Calculated properties

Crystal, Theory, Remark, Nearest-neighbour distance to Au at the saddle point for the most facile hop [Å], "Saddle-point height over the outermost atom of the clean surface, lowest-energy hopping path [Å]", net atomic charge from Bader analysis at the saddle of the easiest hop [e], Size of the adatom's Hirshfeld spin moment at the activated state of the easiest hop [μB]
"Ta/Au(111) (single adatom, 3% biaxial compression)", r²SCAN+rVV10, functionals disagree on its spin, 2.50, 1.69, 1.30, 1.21